First-principles data

Crystal  Symmetry  Case  Theory  Result
hafnium telluride Hf₃Te₂  I4/mmm  Se_Te, 1 of 10 replaced  r2SCAN+D3(BJ)  a 3.665 angstrom; unit-cell edge length c 18.14 angstrom; average bond length at the dopant site (5 nearest neighbors) 2.756 angstrom; relative change in volume per atom -1.116 %
Ta6AlGe  Pm-3  neutral Al-on-Ge antisite, 32-atom cell, from the pure elements  GGA-PBEsol  formation enthalpy 0.41 eV
SrRhBi  P21/m  (010) surface, 4.5 Å film  optB88-vdW  vacuum work function 2.82 eV
intermetallic La₂PdZn  P2₁/m  -  GGA-PBEsol  θ_D from the mean sound velocity 139.2 K